r²SCAN predicts that Ir1 Ru5 in #155 has a computed band gap E_g of 0.00 eV.
GGA-PBE predicts that beta-Sn3N4 has a lowest zone-center optical phonon frequency (negative if imaginary) of 54.84 cm⁻¹.